compound; space group; case; method; remark; highest Γ-point phonon frequency [cm^-1]
HgPb2Sn2Te5; Imm2; -; r2SCAN; without LO-TO splitting; 116
CaLaRu2Sn2; No. 99; ε_biax = +4.5% in the (001) plane; MACE-MPA-0 (machine-learned potential); without LO-TO splitting; 160